Calculations on the band of the antisymmetric Si-O stretch of O bonded to two Si and Y (one mode per cell) at the reacting site before the step Y-O-H* + HfCl4 → Y-O-HfCl3* + HCl (earlier: YCp3 binds at O-H and loses Cp as CpH, then H2O replaces the grafted group's Cp with OH, releasing CpH (twice)) on (101) surface of α-cristobalite SiO$_{2}$ with 4.9 Q³ silanols/nm² (1.6 nm² cell) with r²SCAN+rVV10 (remark: one OH had gained or lost an atom beforehand, which the equation doesn't show) yield an average length of the stretching bonds of 1.638 Å.